First-principles data

Formula  Space group  Case  Theory  Remark  Result
ordered Hf0.5Zr0.5O2  Pc, monoclinic  Y_Zr-V_O complex, ordered alloy, lowest-energy configuration for each charge state  DD-r2SCAN  the supercell may bias an open shell's anisotropy; not checked against measurements  lowest principal value of the elastic dipole (positive if it expands the crystal) (charge +2, Fermi level at the valence band top) 2.1 eV; middle principal value of the elastic dipole (positive if it expands the crystal) (charge +2, Fermi level at the valence band top) 8.6 eV; highest principal value of the elastic dipole (positive if it expands the crystal) (charge +2, Fermi level at the valence band top) 11.7 eV
hexagonal La2O3  P-3m1, trigonal  Zr_La-O_i complex, ground-state configuration in each charge state  DD-r2SCAN  not checked against measurements  lowest principal value of the elastic dipole (positive if it expands the crystal) (charge +1, Fermi level at the valence band top) -4.4 eV; middle principal value of the elastic dipole (positive if it expands the crystal) (charge +1, Fermi level at the valence band top) -1.6 eV; highest principal value of the elastic dipole (positive if it expands the crystal) (charge +1, Fermi level at the valence band top) 8.4 eV
Si2N2O  Cmc21  Al on Si's site next to O on N's site, in its lowest form at each charge  DD-r2SCAN  the supercell may bias an open shell's anisotropy; not checked against measurements  lowest principal value of the elastic dipole (positive if it expands the crystal) (charge +1, Fermi level at the valence band top) -1.4 eV; middle principal value of the elastic dipole (positive if it expands the crystal) (charge +1, Fermi level at the valence band top) 0.7 eV; highest principal value of the elastic dipole (positive if it expands the crystal) (charge +1, Fermi level at the valence band top) 4.0 eV
β-Ga2O3  C2/m  Be on Ga's site next to a vacancy of O, in its lowest form at each charge  r2SCAN  not checked against measurements  lowest principal value of the elastic dipole (positive if it expands the crystal) (charge +1, Fermi level at the valence band top) -9.4 eV; middle principal value of the elastic dipole (positive if it expands the crystal) (charge +1, Fermi level at the valence band top) -6.4 eV; highest principal value of the elastic dipole (positive if it expands the crystal) (charge +1, Fermi level at the valence band top) 1.3 eV
HfO2  Pca21  N on O's site next to N on O's site, in its lowest form at each charge  DD-r2SCAN  the supercell may bias an open shell's anisotropy; not checked against measurements  lowest principal value of the elastic dipole (positive if it expands the crystal) (charge +1, Fermi level at the valence band top) 1.5 eV; middle principal value of the elastic dipole (positive if it expands the crystal) (charge +1, Fermi level at the valence band top) 8.0 eV; highest principal value of the elastic dipole (positive if it expands the crystal) (charge +1, Fermi level at the valence band top) 15.0 eV
C  Fd-3m  B on C's site next to O on C's site, in its lowest form at each charge  HSE06  -  lowest principal value of the elastic dipole (positive if it expands the crystal) (charge +1, Fermi level at the valence band top) 6.4 eV; middle principal value of the elastic dipole (positive if it expands the crystal) (charge +1, Fermi level at the valence band top) 8.8 eV; highest principal value of the elastic dipole (positive if it expands the crystal) (charge +1, Fermi level at the valence band top) 8.8 eV
rutile GeO2  P42/mnm  Hg on Ge's site, in its lowest form at each charge  HSE06  the supercell may bias an open shell's anisotropy; not checked against measurements  lowest principal value of the elastic dipole (positive if it expands the crystal) (charge -1, Fermi level at the valence band top) 16.2 eV; middle principal value of the elastic dipole (positive if it expands the crystal) (charge -1, Fermi level at the valence band top) 27.4 eV; highest principal value of the elastic dipole (positive if it expands the crystal) (charge -1, Fermi level at the valence band top) 33.2 eV
c-Si  -  Sb_Si-V_Si complex, ground-state configuration in each charge state  HSE06  the spin is unsure  lowest principal value of the elastic dipole (positive if it expands the crystal) (charge 0) -17.7 eV; middle principal value of the elastic dipole (positive if it expands the crystal) (charge 0) -1.2 eV; highest principal value of the elastic dipole (positive if it expands the crystal) (charge 0) 3.1 eV
wurtzite BeO  P6_3mc, hexagonal  Li_Be-H_i complex, ground-state configuration in each charge state  HSE06  not checked against measurements  lowest principal value of the elastic dipole (positive if it expands the crystal) (charge 0) 7.4 eV; middle principal value of the elastic dipole (positive if it expands the crystal) (charge 0) 11.0 eV; highest principal value of the elastic dipole (positive if it expands the crystal) (charge 0) 11.2 eV
low quartz (SiO2)  -  Ga_Si-Sn_Si complex, ground-state configuration in each charge state  HSE06  the supercell may bias an open shell's anisotropy; not checked against measurements  lowest principal value of the elastic dipole (positive if it expands the crystal) (charge 0) 0.7 eV; middle principal value of the elastic dipole (positive if it expands the crystal) (charge 0) 1.6 eV; highest principal value of the elastic dipole (positive if it expands the crystal) (charge 0) 8.6 eV
diamond-cubic Ge  -  Ga_Ge-Sb_Ge complex, ground-state configuration in each charge state  r2SCAN  -  lowest principal value of the elastic dipole (positive if it expands the crystal) (charge 0) 5.1 eV; middle principal value of the elastic dipole (positive if it expands the crystal) (charge 0) 5.4 eV; highest principal value of the elastic dipole (positive if it expands the crystal) (charge 0) 5.4 eV
cubic Y2O3  Ia-3, cubic  Ru_i, most stable configuration on the diffusion path  HSE06  the supercell may bias an open shell's anisotropy; not checked against measurements  lowest principal value of the elastic dipole (positive if it expands the crystal) (charge +1, Fermi level at the valence band top) 1.9 eV; middle principal value of the elastic dipole (positive if it expands the crystal) (charge +1, Fermi level at the valence band top) 7.5 eV; highest principal value of the elastic dipole (positive if it expands the crystal) (charge +1, Fermi level at the valence band top) 12.4 eV
rhombohedral LaAlO3  R-3c  Sr on La's site, in its lowest form at each charge  HSEsol  rough, as the host's stress is far from linear; not checked against measurements  lowest principal value of the elastic dipole (positive if it expands the crystal) (charge -1, Fermi level at the valence band top) -0.2 eV; middle principal value of the elastic dipole (positive if it expands the crystal) (charge -1, Fermi level at the valence band top) -0.2 eV; highest principal value of the elastic dipole (positive if it expands the crystal) (charge -1, Fermi level at the valence band top) 1.3 eV
Cu2O  Pn-3m  Mg on Cu's site next to a vacancy of O, in its lowest form at each charge  DD-r2SCAN  not checked against measurements  lowest principal value of the elastic dipole (positive if it expands the crystal) (charge -1, Fermi level at the valence band top) -27.8 eV; middle principal value of the elastic dipole (positive if it expands the crystal) (charge -1, Fermi level at the valence band top) -21.8 eV; highest principal value of the elastic dipole (positive if it expands the crystal) (charge -1, Fermi level at the valence band top) -16.9 eV
theta-Al2O3  -  S_i, most stable configuration on the diffusion path  PBEsol  not checked against measurements  lowest principal value of the elastic dipole (positive if it expands the crystal) (charge 0) 11.9 eV; middle principal value of the elastic dipole (positive if it expands the crystal) (charge 0) 16.2 eV; highest principal value of the elastic dipole (positive if it expands the crystal) (charge 0) 32.2 eV
zinc-blende CdTe  -  Cl_Te-V_Cd complex, ground-state configuration in each charge state  DD-r2SCAN  not checked against measurements  lowest principal value of the elastic dipole (positive if it expands the crystal) (charge +1, Fermi level at the valence band top) -5.5 eV; middle principal value of the elastic dipole (positive if it expands the crystal) (charge +1, Fermi level at the valence band top) -0.6 eV; highest principal value of the elastic dipole (positive if it expands the crystal) (charge +1, Fermi level at the valence band top) 0.7 eV
monoclinic ZrO2  P2_1/c, monoclinic  Mg_Zr-Y_Zr complex, ground-state configuration in each charge state  DD-r2SCAN  the pair may not be bound; not checked against measurements  lowest principal value of the elastic dipole (positive if it expands the crystal) (charge -3, Fermi level at the valence band top) 6.0 eV; middle principal value of the elastic dipole (positive if it expands the crystal) (charge -3, Fermi level at the valence band top) 6.6 eV; highest principal value of the elastic dipole (positive if it expands the crystal) (charge -3, Fermi level at the valence band top) 21.1 eV
ZB GaAs  -  Ir_i, ground-state configuration in each charge state  DD-r2SCAN  the spin is unsure  lowest principal value of the elastic dipole (positive if it expands the crystal) (charge +1, Fermi level at the valence band top) 4.9 eV; middle principal value of the elastic dipole (positive if it expands the crystal) (charge +1, Fermi level at the valence band top) 7.3 eV; highest principal value of the elastic dipole (positive if it expands the crystal) (charge +1, Fermi level at the valence band top) 15.5 eV
wurtzite GaN  -  Zn_Ga-H_i complex, ground-state configuration in each charge state  DD-r2SCAN  not checked against measurements  lowest principal value of the elastic dipole (positive if it expands the crystal) (charge 0) 7.5 eV; middle principal value of the elastic dipole (positive if it expands the crystal) (charge 0) 7.5 eV; highest principal value of the elastic dipole (positive if it expands the crystal) (charge 0) 11.5 eV
wurtzite ZnO  P6_3mc, hexagonal  Ag_Zn-F_O complex, ground-state configuration in each charge state  HSE06  not checked against measurements  lowest principal value of the elastic dipole (positive if it expands the crystal) (charge +1, Fermi level at the valence band top) 6.2 eV; middle principal value of the elastic dipole (positive if it expands the crystal) (charge +1, Fermi level at the valence band top) 10.6 eV; highest principal value of the elastic dipole (positive if it expands the crystal) (charge +1, Fermi level at the valence band top) 14.2 eV
wurtzite AlN  -  Ge_Al-Li_Al complex, ground-state configuration in each charge state  r2SCAN  the spin is unsure; not checked against measurements  lowest principal value of the elastic dipole (positive if it expands the crystal) (charge +1, Fermi level at the valence band top) 1.0 eV; middle principal value of the elastic dipole (positive if it expands the crystal) (charge +1, Fermi level at the valence band top) 5.4 eV; highest principal value of the elastic dipole (positive if it expands the crystal) (charge +1, Fermi level at the valence band top) 10.0 eV
periclase (MgO)  -  B_Mg-Ti_Mg complex, ground-state configuration in each charge state  HSE06  the supercell may bias an open shell's anisotropy; not checked against measurements  lowest principal value of the elastic dipole (positive if it expands the crystal) (charge +1, Fermi level at the valence band top) 3.6 eV; middle principal value of the elastic dipole (positive if it expands the crystal) (charge +1, Fermi level at the valence band top) 7.2 eV; highest principal value of the elastic dipole (positive if it expands the crystal) (charge +1, Fermi level at the valence band top) 10.3 eV
zinc-blende BAs  -  La_B-V_B complex, most stable configuration on the diffusion path  HSE06  not checked against measurements  lowest principal value of the elastic dipole (positive if it expands the crystal) (charge -3, Fermi level at the valence band top) 9.2 eV; middle principal value of the elastic dipole (positive if it expands the crystal) (charge -3, Fermi level at the valence band top) 34.0 eV; highest principal value of the elastic dipole (positive if it expands the crystal) (charge -3, Fermi level at the valence band top) 34.2 eV
rutile SnO2  P42/mnm  Zn on Sn's site next to interstitial H, in its lowest form at each charge  HSE06  the supercell may bias an open shell's anisotropy; not checked against measurements  lowest principal value of the elastic dipole (positive if it expands the crystal) (charge 0) -1.9 eV; middle principal value of the elastic dipole (positive if it expands the crystal) (charge 0) 3.3 eV; highest principal value of the elastic dipole (positive if it expands the crystal) (charge 0) 12.9 eV
zircon-type ZrSiO4  -  Mn_i, most stable configuration on the diffusion path  PBEsol  the supercell may bias an open shell's anisotropy; not checked against measurements  lowest principal value of the elastic dipole (positive if it expands the crystal) (charge +3, Fermi level at the valence band top) 10.8 eV; middle principal value of the elastic dipole (positive if it expands the crystal) (charge +3, Fermi level at the valence band top) 13.6 eV; highest principal value of the elastic dipole (positive if it expands the crystal) (charge +3, Fermi level at the valence band top) 19.0 eV
zinc-blende Si0.5Ge0.5  F-43m, cubic  Sn_Ge-V_Si complex, ordered alloy, lowest-energy configuration for each charge state  DD-r2SCAN  the spin is unsure; not checked against measurements  lowest principal value of the elastic dipole (positive if it expands the crystal) (charge 0) -16.0 eV; middle principal value of the elastic dipole (positive if it expands the crystal) (charge 0) 0.2 eV; highest principal value of the elastic dipole (positive if it expands the crystal) (charge 0) 0.2 eV
anatase TiO2  -  Mg_Ti-Y_Ti complex, ground-state configuration in each charge state  DD-r2SCAN  not checked against measurements  lowest principal value of the elastic dipole (positive if it expands the crystal) (charge -1, Fermi level at the valence band top) 24.5 eV; middle principal value of the elastic dipole (positive if it expands the crystal) (charge -1, Fermi level at the valence band top) 26.0 eV; highest principal value of the elastic dipole (positive if it expands the crystal) (charge -1, Fermi level at the valence band top) 27.9 eV
4H-SiC  P6_3mc, hexagonal  aluminum dopant on a silicon site complexed with a vanadium dopant on a silicon site, ground-state configuration in each charge state  r2SCAN  not checked against measurements  lowest principal value of the elastic dipole (positive if it expands the crystal) (charge 0) 4.6 eV; middle principal value of the elastic dipole (positive if it expands the crystal) (charge 0) 9.1 eV; highest principal value of the elastic dipole (positive if it expands the crystal) (charge 0) 9.8 eV
Ag  Fm-3m, cubic  Ga_Ag-V_Ag complex, most stable configuration on the diffusion path  RPBE  the same calculation in PBEsol missed its lab check  lowest principal value of the elastic dipole (positive if it expands the crystal) -3.2 eV; middle principal value of the elastic dipole (positive if it expands the crystal) -3.1 eV; highest principal value of the elastic dipole (positive if it expands the crystal) -2.7 eV